B1 LiH
functional: DFT-PBEsol
incompressibility: 38 GPa
experimental value: bulk modulus = 31.5 GPa (single crystal, 298 K, 7Li isotope, adiabatic)